Simulation summary

Q: What does r2SCAN+SOC give for electrons as charge carriers in monoclinic In2GeSe4 in C2/m, No. 12 (remark: The undoped crystal's own electrons and holes change the coefficient by 10 μV/K or more up to 10¹⁹ per cm³ at 600 K and up to 10²⁰ at 900 K, and the second set's often at heavier doping and lower temperature too. Those values hang on the gap, and on giving electrons and holes the same relaxation time. r2SCAN usually makes a gap too narrow. HSE06 gives these bands a gap of 0.56 eV)?
A: The S at carrier concentration 1e+18 cm⁻³ and T = 600 K is -98 μV K⁻¹, the S at carrier concentration 1e+19 cm⁻³ and T = 600 K is -280 μV K⁻¹, the S at carrier concentration 1e+20 cm⁻³ and T = 600 K is -176 μV K⁻¹ and the S at carrier concentration 1e+21 cm⁻³ and T = 600 K is -57 μV K⁻¹.

Task: estimate the r2SCAN+SOC result for electrons as charge carriers in monoclinic ordered AgTe0.5Se0.5 in Cm, No. 8 (remark: The undoped crystal's own electrons and holes change the coefficient by 10 μV/K or more up to 10²¹ per cm³ at 300 K, up to 10²¹ at 600 K and up to 10²¹ at 900 K, and the second set's often at heavier doping and lower temperature too. Those values hang on the overlap, and on giving electrons and holes the same relaxation time. r2SCAN can close a real gap. HSE06 gives these bands no gap).
Answer: S at carrier concentration 1e+18 cm⁻³ and T = 600 K -19 μV K⁻¹, S at carrier concentration 1e+19 cm⁻³ and T = 600 K -19 μV K⁻¹, S at carrier concentration 1e+20 cm⁻³ and T = 600 K -19 μV K⁻¹ and S at carrier concentration 1e+21 cm⁻³ and T = 600 K -22 μV K⁻¹

Q: What does HSE06+SOC give for hole transport in pseudobrookite Ga2TiO5?
A: The S at carrier concentration 1e+18 cm⁻³ and T = 600 K is 739 μV K⁻¹, the S at carrier concentration 1e+19 cm⁻³ and T = 600 K is 541 μV K⁻¹, the S at carrier concentration 1e+20 cm⁻³ and T = 600 K is 344 μV K⁻¹ and the S at carrier concentration 1e+21 cm⁻³ and T = 600 K is 161 μV K⁻¹.

Task: estimate the HSE06+SOC result for hole transport in rhombohedral SrSn2As2 in R-3m, No. 166.
Answer: S at carrier concentration 1e+18 cm⁻³ and T = 600 K -94 μV K⁻¹, S at carrier concentration 1e+19 cm⁻³ and T = 600 K -33 μV K⁻¹ and S at carrier concentration 1e+20 cm⁻³ and T = 600 K 123 μV K⁻¹

Task: estimate the HSE06+SOC result for hole transport in hexagonal LaCuSn in P63/mmc, No. 194.
Answer: S at carrier concentration 1e+18 cm⁻³ and T = 600 K -19 μV K⁻¹, S at carrier concentration 1e+19 cm⁻³ and T = 600 K -19 μV K⁻¹, S at carrier concentration 1e+20 cm⁻³ and T = 600 K -18 μV K⁻¹ and S at carrier concentration 1e+21 cm⁻³ and T = 600 K 5 μV K⁻¹

Q: What does r2SCAN+SOC give for hole transport in hexagonal K3Ta3O6(BO3)2 in P-62m, No. 189 (remark: The holes are so heavy that they may hop rather than move in bands, which the calculation assumes)?
A: The S at carrier concentration 1e+18 cm⁻³ and T = 600 K is 824 μV K⁻¹, the S at carrier concentration 1e+19 cm⁻³ and T = 600 K is 626 μV K⁻¹, the S at carrier concentration 1e+20 cm⁻³ and T = 600 K is 427 μV K⁻¹ and the S at carrier concentration 1e+21 cm⁻³ and T = 600 K is 230 μV K⁻¹.

Q: What does HSE06+SOC give for electrons as charge carriers in triclinic Na3MgHP2O8 in P-1, No. 2?
A: The S at carrier concentration 1e+18 cm⁻³ and T = 600 K is -490 μV K⁻¹, the S at carrier concentration 1e+19 cm⁻³ and T = 600 K is -295 μV K⁻¹ and the S at carrier concentration 1e+20 cm⁻³ and T = 600 K is -122 μV K⁻¹.

Task: estimate the r2SCAN+SOC result for hole transport in rhombohedral Cu3VTeS3 in R3m, No. 160 (remark: The undoped crystal's own electrons and holes change the coefficient by 10 μV/K or more up to 10¹⁸ per cm³ at 900 K, and the second set's often at heavier doping and lower temperature too. Those values hang on the gap, and on giving electrons and holes the same relaxation time. r2SCAN usually makes a gap too narrow. HSE06 gives these bands a gap of 1.56 eV).
Answer: S at carrier concentration 1e+18 cm⁻³ and T = 600 K 572 μV K⁻¹, S at carrier concentration 1e+19 cm⁻³ and T = 600 K 378 μV K⁻¹, S at carrier concentration 1e+20 cm⁻³ and T = 600 K 210 μV K⁻¹ and S at carrier concentration 1e+21 cm⁻³ and T = 600 K 103 μV K⁻¹